{"formula": "cubic TiRh8Cu3Sn4", "sg": "Pm-3m, no. 221", "case": "element: Sn", "xc": "r2SCAN, harmonic", "root-mean-square displacement of Sn along one axis at 298 K by r2SCAN [Å]": 0.068}